| Formula | Symmetry | System | Functional | Ionization energy [eV] |
|---|---|---|---|---|
| InGa₄Sb₅ (1 0 0) surface | Imm2 | t_film = 8.8 Å | HLE16 | 5.8 |